Calculated properties

VMnZn6 [P4/mmm, no. 123], -1.6% (001) biaxial strain by DFT (LDA) -> DOS within ~0.2 eV of EF 0.415 states/eV per atom, spin polarisation in the vicinity of the Fermi level 8.74 %, highest spin magnetic moment among all atomic sites 1.905 μ_B, total energy per atom referenced to zero strain 4.261 meV atom⁻¹, average in-plane stress (tensile positive) -3.446 GPa